| Formula | Symmetry | Case | Method | Remark | Result |
|---|---|---|---|---|---|
| Zn4SeS3 | P-43m | Bi on Se's site, an ordered alloy, in the growth that favours it most, with chemical potentials relative to the elements of 0 eV for Bi and -1.7 eV for Se | r²SCAN with HSE06 band edges | an unsure finite-size correction; not checked against measurements | formation energy with Fermi level at valence band top (charge +5) 0.56 eV; formation energy with Fermi level at valence band top (charge +4) 0.71 eV |
| ordered Hf0.5Zr0.5O2 | Pc | Sc at the Hf position neighboring Ta at the Hf position (Sc_Hf–Ta_Hf), polar orthorhombic phase, Hf and Zr in alternate (001) planes, charge +1, spin 1/2, about C1 symmetry, nucleus: O with 1 Hf at 2.02 Å, 1 Zr at 2.13 Å and 1 Sc at 2.15 Å, 2.68 Å from the atom with the most spin | r²SCAN on HSE06 geometries | - | quadrupole coupling eQVzz/h of ¹⁷O -0.69 MHz; net spin on the atom (in its Voronoi cell) 0.079 electrons |
| wurtzite GaN | P6_3mc | F at the N position neighboring a missing Ga atom (F_N–v_Ga), charge +1, Cs symmetry, atom: the defect's F, with 3 Ga as neighbours | HSE06 at r²SCAN's lattice | the ground state's spin is unsure | single-atom (Einstein) wavenumber (stiffest axis, with all other atoms held) 288 cm-1 |
| pseudomorphic Al0.25Ga0.75N on GaN(0001) | - | added O atom (bonded to 4 Ga at 2.03 to 2.06 Å; 1.6 Å into the GaN from the interface at the Ga face (0001) of GaN) at an N vacancy with added O (charge +1; 1.6 Å into the GaN from the interface at the Ga face (0001) of GaN) in a stack | r²SCAN ΔSCF on HSE06 geometries | atoms' shifts narrowly missed their lab check; one small model of the interface; the alloy is an ordered stand-in | core-level O 1s binding energy (from the valence band maximum of GaN, calibrated to one measured line) 530.82 eV |
| GaMe3 adsorbed on Ge(100)-(2×1), with one SH and one H on each dimer, and every SH on the same side of the row | - | 0.78 intact molecules per nm² | r²SCAN+rVV10 | at best metastable, as a reacted form is lower in r2SCAN+rVV10 | deformation energy of the surface 0.12 eV; deformation energy of the adsorbate 0.14 eV; interaction energy of the deformed adsorbate and surface -0.90 eV; nonlocal dispersion term of the adsorption energy -0.30 eV |
| β-Ga2O3 | C2/m | Zn on Ga's site next to Zn on Ga's site, charge -1, spin 1/2, on the Ga site with 4 O at a mean 1.84 Å and the Ga site with 4 O at a mean 1.84 Å, about Cs symmetry, nucleus: Ga with 4 O at 1.83 to 1.87 Å, 3.55 Å from the atom with the most spin, mean of 2 alike | hybrid DFT (HSE06) | - | quadrupole coupling eQVzz/h of ⁶⁹Ga 14.7 MHz; field-gradient asymmetry η 0.50; net spin on the atom (in its Voronoi cell) -0.001 electrons |
| amorphous SiO2 surface bearing 4.1 OH per square nanometer | - | etch step (*O)2SiF2 + ClF3(g) → (*O)SiF3 + *OClF2 (ClF3 breaking the Si-O back bond; once the site has reacted with 1 HF), Si center, neighbors before reaction F (1.57 Å), F (1.58 Å), O (1.60 Å) and O (1.61 Å), scission of the 1.61 Å bond, 1.45 nm² cell | transition-state theory on RPBE//r²SCAN+rVV10 | r2SCAN+rVV10 missed its lab check on barriers; a higher saddle may lie on the way; a lower path may exist; one patch of a glass that a learned potential made; one site of one small amorphous model; the surface is metastable, as it has a lower form | log10 of the rate of crossing the barrier in s⁻¹ (from the gas at 1 Torr, per free site, 25 °C) -19.3; log10 of the rate of crossing the barrier in s⁻¹ (from the gas at 1 Torr, per free site, 250 °C) -10.9; log10 of the rate of crossing the barrier in s⁻¹ (from the gas at 1 Torr, per free site, 600 °C) -6.3 |
| CTa2 | P-3m1 | Bi at the Ta position (Bi_Ta), chemical potentials bounded by the elemental phases or spontaneous vacancy formation, competing compounds not considered | DFT (r2SCAN) | not checked against measurements | solution energy (Ta-rich, Bi from bulk Bi) 5.55 eV; solution energy (C-rich, Bi from bulk Bi) 4.46 eV |
| gas-phase dissociative electron attachment e⁻ + BMe2(Me-amd) → BMe(Me-amd) + CH3⁻ | - | Me-amd: N,N'-dimethylacetamidinato | CCSD(T)//ωB97X-D3(BJ) | not checked against measurements | thermochemical threshold energy at 0 K 3.39 eV |
| Si dangling bond with one Ge, one O and one Si neighbour near the interface of HfO2/SiO2 on (001)-oriented Si0.5Ge0.5 strained to Si | - | 0.4 Å into the Si0.5Ge0.5 from interface 4, the lower (001) face of Si0.5Ge0.5 against SiO2, total charge 0, reaction: Si-H + H′2 → Si-H′ + HH′ | RPBE + transition-state theory with a kT/h prefactor | one path at one site in one model; the same calculation in HSE06 missed its lab check | log10 of the zero-point-corrected forward rate per second (at 125 °C) -15.7; log10 of the zero-point-corrected forward rate per second (at 400 °C) -3.8 |
| interstitial H atom near the interface of Al2O3 with Al0.25Ga0.75N(0001) | - | 5.0 Å into the Al0.25Ga0.75N from interface 2, the N face, (000-1), of Al0.25Ga0.75N against Al2O3, bonded to 1 N at charge +1, bonded to 2 Al + 1 Ga at charge -1 | DFT (r2SCAN) | one site in one model; shallow levels aren't counted | stable charge with the Fermi level at the VBM of Al0.25Ga0.75N 1 e; stable charge with the Fermi level at the CBM of Al0.25Ga0.75N -1 e |
| a-InZnO (In:Zn = 5:1) | - | In atom (bonded to 5 O; 3.42 Å from the defect) at an O vacancy (charge +2; the missing O was bonded to 3 In and 1 Zn; nearest metals In at 2.2 Å, In at 2.3 Å, Zn at 2.7 Å, In at 2.7 Å and In at 3.4 Å) | LAK on r²SCAN geometries | such values missed their lab check, which had only other elements; a learned potential made the glass | quadrupole coupling C_Q of ¹¹⁵In 309 MHz |
| clean (100) surface of silicon with buckled dimers in a p(2×2) arrangement | - | one impact of a neutral 75 eV Ar atom, perpendicular incidence, impact site 0.1 Å from the centre of the largest hollow among the top atoms, path missing Si (1.4 Å below the top) by 2.00 Å and Si (2.7 Å below the top) by 0.10 Å, slab temperature 0 K, at the time of peak projectile force | DFT (r2SCAN) | not checked against measurements; one trajectory, not a mean | potential energy (relative to the slab at rest and the projectile far away) 34.15 eV |
| amorphous mixed oxide of indium, gallium and zinc in the atomic proportions 2:1:1 | - | H atom (neighbours In at 1.92 Å (which has 5 O), Zn at 1.92 Å (4 O); nearest O at 2.45 and 2.80 Å) at an O vacancy holding one H (charge +1; as H on metal; the missing O was bonded to 3 In and 1 Zn; nearest metals In at 2.0 Å, Zn at 2.0 Å, In at 2.3 Å, In at 2.4 Å and Ga at 3.2 Å) | HSE06 on r²SCAN geometries | such values missed their lab check, which had only other elements; a learned potential made the glass | quadrupole coupling C_Q of ²H 0.046 MHz; field-gradient asymmetry η 0.17 |
| O-site Cl in amorphous In-Ga mixed oxide ([In]:[Ga] = 3:1) | - | - | HSE06 (relaxed in HSE06) | a learned potential made the glass; not checked against measurements; a lower hop is often missed; one hop doesn't show how mobile it is | standard deviation over sites of the lowest single-hop barrier (charge +1, Cl moves to another place) 0.49 eV |
| Ni2Si | Pnma | Pd impurity, chemical potentials bounded by the elemental phases or spontaneous vacancy formation, competing compounds not considered | DFT (r2SCAN) | this method missed its lab check | equilibrium activation energy of diffusion by Ni vacancies, from its most stable site (Ni-rich) 2.43 eV; equilibrium activation energy of diffusion by Ni vacancies, from its most stable site (Si-rich) 1.64 eV |